Computed values

According to DD-PBE0 on HSE06 geometries, a complex of a N vacancy and Al-site Zn in wurtzite AlN (charge +1, spin 1/2, about Cs symmetry, nucleus: Al with 3 N at 1.84 to 1.85 Å, with the most spin, mean of 2 alike) (remark: the isotropic part lacks core polarization) has a ²⁷Al isotropic hyperfine coupling constant of 70.5 MHz and a ²⁷Al anisotropic hyperfine constant b (A∥ = a + 2b) of 13.9 MHz.